{"formula": "Mg3Y3PdGa2", "sg": "P31m", "case": "neutral Pd-on-Ga antisite, 27-atom cell, from the pure elements", "xc": "LAK", "remark": "doubtful: it includes the strain energy of another functional's geometry", "E_form [eV]": 0.08}
{"formula": "HfZrSn2S8", "sg": "C2/m", "case": "neutral S vacancy (next to 1 Hf, 1 Sn and 1 Zr), 24-atom cell, from the pure elements", "xc": "HSE06", "remark": "doubtful: it includes the strain energy of another functional's geometry", "E_form [eV]": 1.84}
{"formula": "SrIr₂In₂", "sg": "P4/nmm", "case": "point defect In_{Ir}⁰ (4-fold site), 30-atom cell, from the pure elements", "xc": "r2SCAN+D3(BJ)-ATM", "E_form [eV]": 0.09}
{"formula": "Ti₃TaWC₅", "sg": "R3m", "case": "point defect Ti_{Ta}⁰, 40-atom cell, from the pure elements", "xc": "PBEsol", "E_form [eV]": -0.52}
{"formula": "TiHf5NbC7", "sg": "Cm", "case": "neutral Hf vacancy (site 5 of 5), 42-atom cell, from the pure elements", "xc": "PET-MAD-S 1.6 (machine-learned potential)", "E_form [eV]": 9.33}
{"formula": "HfIrRhNi", "sg": "Pmmm", "case": "point defect Rh_{Ni}⁰, 32-atom cell, from the pure elements", "xc": "PBEsol", "E_form [eV]": -0.30}
{"formula": "ScZr₄Se₈", "sg": "R3̄m", "case": "point defect Arᵢ⁰, 26-atom cell, from the pure elements", "xc": "PET-OMAD-S (machine-learned potential)", "E_form [eV]": 2.79}
{"formula": "NbPtGe", "sg": "P2₁/m", "case": "point defect V_{Nb}⁰ (next to 5 Ge and 5 Pt), 36-atom cell, from the pure elements", "xc": "PBEsol", "E_form [eV]": 0.69}
{"formula": "La2Cr2C3", "sg": "C2/m", "case": "neutral N interstitial, 28-atom cell, from the pure elements", "xc": "HSE06", "remark": "doubtful: it includes the strain energy of another functional's geometry", "E_form [eV]": -0.53}
{"formula": "Ba₂Mg₃Al", "sg": "R3̄m", "case": "point defect Ba_{Mg}⁰, 24-atom cell, from the pure elements", "xc": "AM05", "remark": "doubtful: it includes the strain energy of another functional's geometry", "E_form [eV]": 0.56}
{"formula": "Pd₃Te₄", "sg": "C2/m", "case": "point defect V_{Pd}⁰ (7-fold site), 28-atom cell, Pd-rich", "xc": "HSE06", "remark": "doubtful: it includes the strain energy of another functional's geometry", "E_form [eV]": 1.40}
{"formula": "In₃Ga₄AsSb₆", "sg": "P1", "case": "point defect Ga_{In}⁰ (site 3 of 3), 28-atom cell, from the pure elements", "xc": "HSE06", "remark": "doubtful: it includes the strain energy of another functional's geometry", "E_form [eV]": -0.09}
{"formula": "Mg₂ScCu", "sg": "P4mm", "case": "point defect Cu_{Mg}⁰ (12-fold site), 32-atom cell, from the pure elements", "xc": "OFR2", "remark": "doubtful: it includes the strain energy of another functional's geometry", "E_form [eV]": 0.48}
{"formula": "Si₆C₅Ge", "sg": "C222", "case": "point defect Si_{Ge}⁰, 48-atom cell, from the pure elements", "xc": "MS1", "remark": "doubtful: it includes the strain energy of another functional's geometry", "E_form [eV]": -0.29}
{"formula": "Cd5Zn3S8", "sg": "P3m1", "case": "neutral Zn vacancy (site 3 of 3), 48-atom cell, from the pure elements", "xc": "r²SCAN", "E_form [eV]": 4.57}
{"formula": "WPt₆Zn", "sg": "P4/mmm", "case": "point defect V_{W}⁰, 32-atom cell, from the pure elements", "xc": "r²SCAN", "E_form [eV]": 0.74}
{"formula": "Ta2W4Mo", "sg": "Cm", "case": "neutral Ta-on-W antisite (site 1 of 4), 28-atom cell, from the pure elements", "xc": "r²SCAN", "E_form [eV]": -0.08}
{"formula": "Ta₂Ru₃Si₂", "sg": "R3m", "case": "point defect V_{Si}⁰ (11-fold site), 28-atom cell, from the pure elements", "xc": "HSE06", "remark": "doubtful: it includes the strain energy of another functional's geometry", "E_form [eV]": 5.88}
{"formula": "Sr2MgIr4Sb3", "sg": "P-4m2", "case": "neutral Mg interstitial, 30-atom cell, from the pure elements", "xc": "r2SCAN+SOC", "remark": "doubtful: it includes the strain energy of another functional's geometry", "E_form [eV]": 2.63}
{"formula": "Sr₃FeCu₂O₉", "sg": "P3̄", "case": "point defect V_{Cu}⁰, 45-atom cell, from the pure elements", "xc": "r²SCAN", "E_form [eV]": 4.03}
{"formula": "inverse Heusler Mn₂CoSb", "case": "point defect Mn_{Co}⁰, 32-atom cell, from the pure elements", "xc": "r²SCAN", "remark": "doubtful: the run may have ended in a false, metastable or unconverged electronic or spin state", "E_form [eV]": -0.39}
{"formula": "Zr₂VNi₃", "sg": "R3̄m", "case": "point defect Ni_{V}⁰, 24-atom cell, from the pure elements", "xc": "PBEsol", "E_form [eV]": -0.86}
{"formula": "ordered In₀.₇₅Al₀.₂₅P₀.₈₇₅Sb₀.₁₂₅", "sg": "R3m", "case": "point defect V_{In}⁰ (site 6 of 6), 48-atom cell, from the pure elements", "xc": "r2SCAN+D3(BJ)-ATM", "E_form [eV]": 4.24}
{"formula": "Mg₄RhAu₂Ag", "sg": "R3̄m", "case": "point defect V_{Mg}⁰ (next to 1 Ag, 4 Au, 6 Mg and 3 Rh), 32-atom cell, from the pure elements", "xc": "PBEsol", "E_form [eV]": 1.40}